First-principles data

Compound	Symmetry	Functional	Remark	LaAlO3–YAlO3 mixing energy (Pm-3m endmembers as reference) [meV atom⁻¹]
LaYAl2O6	P4/mmm, #123	SevenNet-0+D3(BJ) (machine-learned potential)	-	2.171
LaY3Al4O12	Im-3m, #229	BLYP	doubtful: it includes the strain energy of another functional's geometry	3.805
La3YAl4O12	Im-3m, #229	SevenNet-0+D3(BJ) (machine-learned potential)	doubtful: the cell and its end members may not have kept one structure	1.786
La2YAl3O9	P-3m1, #164	SevenNet-0 (machine-learned potential)	doubtful: the cell and its end members may not have kept one structure	2.506